Calculations on triclinic CuWO4 (P-1) (-1.2% biaxial strain in the (001) plane) with WC yield a D(E) averaged from about 0.4 eV below to about 0.4 eV above EF of 0.392 states/eV per atom.
With BEEF-vdW, we obtain for WTiSSe₃ (No. 12) (external pressure of 2 GPa) a D(E) averaged from about 0.4 eV below to about 0.4 eV above EF of 0.573 states/eV per atom.
With WC, we obtain for Ba2CoOsO6 (I4/mmm) (remark: not the ground state) a D(E) averaged from about 0.4 eV below to about 0.4 eV above EF of 0.667 states/eV per atom, a spin polarisation near the Fermi level of 8.82 % and a maximum spin magnetic moment on a single atom of 2.525 Bohr magnetons.
With rVV10, we obtain for the titanium niobium molybdenum selenide Ti₂NbMoSe₈ (No. 8) (under biaxial strain of +1% in the (100) plane) a D(E) averaged from about 0.4 eV below to about 0.4 eV above EF of 0.613 states/eV per atom, a spin polarisation near the Fermi level of 10.37 %, a maximum spin magnetic moment on a single atom of 0.437 Bohr magnetons, a strain energy per atom of 2.032 meV per atom and a ⟨σ∥⟩ (tension positive) of 1.462 GPa.
With DFT-LDA, we obtain for the chromium aluminum nitride Cr₃AlN₂ (No. 194) a D(E) averaged from about 0.4 eV below to about 0.4 eV above EF of 1.024 states/eV per atom, a spin polarisation near the Fermi level of 36.16 % and a maximum spin magnetic moment on a single atom of 2.069 Bohr magnetons.
Calculations on VCo₂Ga intermetallic (No. 123) (P4/mmm ordering, 33% unlike pairs) with BEEF-vdW yield a D(E) averaged from about 0.4 eV below to about 0.4 eV above EF of 0.809 states/eV per atom, a spin polarisation near the Fermi level of 49.31 % and a maximum spin magnetic moment on a single atom of 0.865 Bohr magnetons.
With SCAN+rVV10, we obtain for MnFe₂PtNi₂ intermetallic (No. 99) (under biaxial strain of +2% in the (001) plane) (remark: doubtful) a D(E) averaged from about 0.4 eV below to about 0.4 eV above EF of 0.658 states/eV per atom and a maximum spin magnetic moment on a single atom of 3.755 Bohr magnetons.
With WC, we obtain for the silver gold gallium antimonide Ag₇AuGa₂Sb (No. 8) a D(E) averaged from about 0.4 eV below to about 0.4 eV above EF of 0.309 states/eV per atom.
Calculations on the silver manganese titanium selenide AgMnTiSe₄ (No. 74) with r2SCAN meta-GGA yield a D(E) averaged from about 0.4 eV below to about 0.4 eV above EF of 0.309 states/eV per atom and a maximum spin magnetic moment on a single atom of 3.996 Bohr magnetons.
With r2SCAN meta-GGA, we obtain for PdCu₄ intermetallic (No. 84) (under biaxial strain of -2.4% in the (001) plane) a D(E) averaged from about 0.4 eV below to about 0.4 eV above EF of 0.316 states/eV per atom, a strain energy per atom of 6.966 meV per atom and a ⟨σ∥⟩ (tension positive) of -3.723 GPa.
Calculations on NiAsO₂ (No. 1) (ISPIN = 1) with DFT (PBEsol) yield a D(E) averaged from about 0.4 eV below to about 0.4 eV above EF of 0.473 states/eV per atom and a total energy relative to the FM-initialised calculation of 7.68 meV per Ni atom.
Calculations on Y₄RuNi₃ intermetallic (No. 139) (under biaxial strain of +0.75% in the (001) plane) with r2SCAN meta-GGA yield a D(E) averaged from about 0.4 eV below to about 0.4 eV above EF of 0.603 states/eV per atom, a strain energy per atom of 1.021 meV per atom and a ⟨σ∥⟩ (tension positive) of 1.229 GPa.
With DFT (PBEsol), we obtain for the gallium antimonide GaSb (No. 205) (under biaxial strain of +0.8% in the (111) plane) a D(E) averaged from about 0.4 eV below to about 0.4 eV above EF of 0.207 states/eV per atom, a strain energy per atom of 0.947 meV per atom and a ⟨σ∥⟩ (tension positive) of 0.786 GPa.
With vdW-DF2, we obtain for Fe5CoRh2 (P42/mmc) a D(E) averaged from about 0.4 eV below to about 0.4 eV above EF of 0.968 states/eV per atom, a spin polarisation near the Fermi level of -37.73 % and a maximum spin magnetic moment on a single atom of 2.778 Bohr magnetons.
With DFT (PBEsol), we obtain for Ti₅Co₆Cu intermetallic (No. 71) (-3% [001] uniaxial strain) a D(E) averaged from about 0.4 eV below to about 0.4 eV above EF of 0.853 states/eV per atom, a strain energy per atom of 3.825 meV per atom and a uniaxial tensile stress (negative in compression) of -3.730 GPa.
Calculations on Pt2PdMn3 (P3m1) (no spin) with v2-sregTM yield a D(E) averaged from about 0.4 eV below to about 0.4 eV above EF of 1.419 states/eV per atom.
Calculations on Mn₆B₂Si (No. 71) (under biaxial strain of -2.4% in the (100) plane) with r2SCAN meta-GGA yield a D(E) averaged from about 0.4 eV below to about 0.4 eV above EF of 0.990 states/eV per atom, a strain energy per atom of 20.46 meV per atom and a ⟨σ∥⟩ (tension positive) of -14.62 GPa.
With DFT (PBEsol), we obtain for TaBi2PO10 (Fmmm) (at 8 GPa) a D(E) averaged from about 0.4 eV below to about 0.4 eV above EF of 0.285 states/eV per atom.
With r2SCAN+D3(BJ), we obtain for the tin platinum selenide Sn₃Pt₂Se₁₀ (No. 164) (lattice parameters set to Sn₃Pt₂S₁₀ values) a D(E) averaged from about 0.4 eV below to about 0.4 eV above EF of 0.105 states/eV per atom.
With BEEF-vdW, we obtain for HfZrTi2Pd2 (I4/mmm) (I4/mmm order with 100% unlike pairs) a D(E) averaged from about 0.4 eV below to about 0.4 eV above EF of 0.789 states/eV per atom.
Calculations on TaMoSSe₃ (No. 164) (external pressure of 8 GPa) with LDA (VWN) yield a D(E) averaged from about 0.4 eV below to about 0.4 eV above EF of 0.361 states/eV per atom.
With DFT (PBEsol), we obtain for VAu₂ intermetallic (No. 63) (remark: doubtful: the cells may differ in a second way, such as a distortion that only some of them made, so their differences needn't come from the stated change) a D(E) averaged from about 0.4 eV below to about 0.4 eV above EF of 0.935 states/eV per atom.
With DFT (PBEsol), we obtain for Ca₄CoNi₃Ga₈ intermetallic (No. 8) (lattice parameters set to Ba₄CoNi₃Ga₈ values) a D(E) averaged from about 0.4 eV below to about 0.4 eV above EF of 0.609 states/eV per atom.
Calculations on Ru₅Rh intermetallic (No. 12) with mBEEF yield a D(E) averaged from about 0.4 eV below to about 0.4 eV above EF of 0.852 states/eV per atom.
Calculations on the gold copper tin telluride AuCuSnTe₃ (No. 11) (lattice parameters set to AgCuSnTe₃ values) with HSE06 hybrid DFT yield a D(E) averaged from about 0.4 eV below to about 0.4 eV above EF of 0.363 states/eV per atom.
With LDA+SOC, we obtain for the uranium iridium silicide UIrSi (No. 62) a D(E) averaged from about 0.4 eV below to about 0.4 eV above EF of 1.804 states/eV per atom, a maximum spin magnetic moment on a single atom of 0.499 Bohr magnetons and a largest magnitude of the atomic orbital moment μL of 0.568 Bohr magnetons.
Calculations on WRu₆Ti₅ intermetallic (No. 65) (lattice parameters set to WRu₆Al₅ values) with r2SCAN meta-GGA yield a D(E) averaged from about 0.4 eV below to about 0.4 eV above EF of 0.552 states/eV per atom, an isotropic shear modulus μ (Hill approximation) of 140.8 GPa, a Hill-averaged Young's modulus of 368.6 GPa, a Poisson's ratio (Voigt–Reuss–Hill average) of 0.309, an isotropic aggregate VP of 6.958 km s⁻¹ and an isotropic aggregate VS of 3.657 km s⁻¹.
With optB88-vdW, we obtain for SrAg₃ intermetallic (No. 62) a D(E) averaged from about 0.4 eV below to about 0.4 eV above EF of 0.393 states/eV per atom.
Calculations on Ti₈Al₄CN₃ (No. 164) (-3% [11̄00] uniaxial strain) with r2SCAN meta-GGA yield a D(E) averaged from about 0.4 eV below to about 0.4 eV above EF of 0.416 states/eV per atom, a strain energy per atom of 11.76 meV per atom and a uniaxial tensile stress (negative in compression) of -9.703 GPa.
With DFT (PBEsol), we obtain for GeSi₆C₆Sn (No. 160) a D(E) averaged from about 0.4 eV below to about 0.4 eV above EF of 0.125 states/eV per atom.
Calculations on ZrTaSn2S8 (P2/m) with DFT-LDA yield a D(E) averaged from about 0.4 eV below to about 0.4 eV above EF of 0.223 states/eV per atom.
Calculations on CrSn₂ intermetallic (No. 70) with HSE06 hybrid DFT yield a D(E) averaged from about 0.4 eV below to about 0.4 eV above EF of 0.374 states/eV per atom.